C15 LaRu2 | r2SCAN+rVV10 | cohesive energy: 5.97 eV per atom
brucite Mg(OH)2 in P-3m1 | DFT-r2SCAN | cohesive energy: 4.28 eV per atom [experiment: cohesive energy = 2007 kJ/mol (standard enthalpy of atomisation)]
olivine-type Cd2GeO4 in Pnma | DFT-r2SCAN | cohesive energy: 4.05 eV per atom
ferroelectric NaNO2 | DFT-r2SCAN | cohesive energy: 3.80 eV per atom